r²SCAN gives CuHfSi2 (space group #129) a shear modulus of 93.9 GPa, a Young's modulus of 231 GPa, a Poisson ratio of 0.23, a density of 8.22 g/cm³, a hydrostatic bulk modulus of 142 GPa and a universal anisotropy index of 0.51.